First-principles data

Task: estimate the r2SCAN meta-GGA result for MnFe14Co (Cmmm).
Answer: formation energy per atom 0.00 eV atom⁻¹

Task: estimate the r2SCAN+rVV10 result for tetragonal SnZn$_{2}$S$_{4}$ (I-4).
Answer: bulk modulus B$_{0}$ 48 GPa